compound; space group; system; method; remark; result
α-Al2O3; R-3c; F on O's site, charge -1, F relaxed off the site, like an interstitial beside a vacancy, no free-carrier scattering, 1e20 defects/cm³, averaged over directions; HSE06 (partly with r2SCAN force constants) + T-matrix and Boltzmann transport; "the same calculation in r2SCAN missed its lab check on dopants that give free carriers; the defect's scattering is probably a little low"; "lattice thermal conductivity suppression (1 − κL/κL,0) at 300 K 33 %; defect-induced thermal resistivity at 300 K 13 m K/kW"
beta-Ga2O3; C2/m; interstitial F, charge -1, no free-carrier scattering, 1e20 defects/cm³, averaged over directions; PBEsol (partly with r2SCAN force constants) + T-matrix and Boltzmann transport; "the same calculation in r2SCAN missed its lab check on dopants that give free carriers; the defect's scattering is probably a little low"; "300 K lattice thermal conductivity with phonon MFPs boundary-limited to 20 nm 5.09 W m⁻¹ K⁻¹; 300 K lattice thermal conductivity with phonon MFPs boundary-limited to 100 nm 8.04 W m⁻¹ K⁻¹; 300 K lattice thermal conductivity with phonon MFPs boundary-limited to 1000 nm 12.1 W m⁻¹ K⁻¹"
clean gold (111) surface; -; ordered monolayer of the phosphonic acid C18H39O3P (R-PO(OH)2 → RPO3H* + ½ H2, R = octadecyl), 2-molecule cell, 3.92 molecules/nm²; optB88-vdW on rev-vdW-DF2 geometries; "not checked against measurements; noisy by about 0.05 eV; without the herringbone reconstruction"; Φ_bare 5.51 eV
indium gallium zinc oxide; R3m, No. 160; magnesium interstitial defect (Mgᵢ); HSE06; -; nearest-neighbor Mg-O distance (charge state +2) 2.03 Å